Computed values

formula; space group; theory; largest atomic moment [μB]; magnetisation [T]; size of the spin polarisation at Fermi level [%]; lead of parallel spins over the best other order [meV per magnetic atom]; expt.
FeSbZr; F4̄3m, no. 216; r2SCAN meta-GGA; 1.66; 0.20; 99; 12; -
MnP-type FeP; Pnma, no. 62; r2SCAN meta-GGA; 1.17; 0.00; 0.00; -73.7; ordered moment 0.46 μB (for Fe, 4.2 K, Fe I site)